First-principles data

r²SCAN+U predicts that Mn1 O6 Sb2 Se1 in C2/c, monoclinic (remark: has imaginary modes; without LO-TO splitting) has a highest zone-center phonon frequency of 786 cm⁻¹.

r2SCAN predicts that Mg2SeS in P3m1 has a largest shear thickness coupling k2 of 7.9 %, a largest clamped film e31f of 0.47 C/m² and a largest harvesting figure of 3.4 GPa.